Calculated properties

Ni₃Sb₂ (#72), +2% equibiaxial strain in (001) by r²SCAN → longest center-to-vertex distance in the Ni coordination polyhedron 3.178 Å, strain component in the direction normal to (001) -1.573 %
CoNiInSb (Pmma), -1.5% biaxial strain in the (100) plane by PBEsol → longest center-to-vertex distance in the Ni coordination polyhedron 2.597 Å, strain component in the direction normal to (100) 2.037 %
Co₇Ni₅ (#25) by PBEsol → longest center-to-vertex distance in the Ni coordination polyhedron 2.471 Å
W2Ru5Ni (Amm2), -2% biaxial strain in the (001) plane by r²SCAN → longest center-to-vertex distance in the Ni coordination polyhedron 2.736 Å, strain component in the direction normal to (001) 1.640 %
Ni₅Cu₂Au₂ (#71), +1% equibiaxial strain in (001) by PBEsol → longest center-to-vertex distance in the Ni coordination polyhedron 2.671 Å, strain component in the direction normal to (001) -0.879 %
PdCo2Pt5Ni2 (P2/m), -1% uniaxial strain along [100] by r²SCAN → longest center-to-vertex distance in the Ni coordination polyhedron 2.788 Å, mean strain normal to the load axis 0.284 %